Compound, System, Theory, Remark, Length of the breaking C-O bond in the transition state [Å], "Absolute value of the transition-state imaginary frequency, frozen slab [cm^-1]", net Bader charge of the adsorbate at the transition state [e], Zero-point energy correction to the forward activation energy [eV]
the reaction CH3OH* → CH3* + OH* on Co/Si-terminated CoSi(100), -, rev-vdW-DF2, -, 2.10, 388, -0.48, -0.16
decomposition of surface-bound CH2CHCHCH2O to surface-bound CH2CHCHCH2 and oxygen adatom on Ir(211), -, rev-vdW-DF2, -, 2.20, 249, -0.55, -0.08
decomposition of surface-bound HCO to surface-bound CH and O on Mo(110) already carrying 10.7 O adatoms per nm², cell cross-section 1.12 nm^2, rev-vdW-DF2, "the layer has a lower arrangement that the search missed; the barrier may be far too high, as the path may not begin at the reactant's lowest pose", 1.74, 527, -1.29, -0.04
decomposition of surface-bound CHCO to surface-bound CHC and oxygen adatom on Rh(111), -, rev-vdW-DF2, -, 1.90, 481, -0.89, -0.06
"cleavage of oxygen from surface-bound CH3CCHC(CH2)O, with CH3CCHCCH2 and O both staying adsorbed, on NiSi2(111) terminated by silicon", -, rev-vdW-DF2, "the barrier may be too low, as DFT didn't follow the whole path", 2.46, 118, -2.49, -0.05
CO* -> C* + O* on Al-terminated Al3Ta(110), -, rev-vdW-DF2, -, 1.84, 431, -3.12, -0.06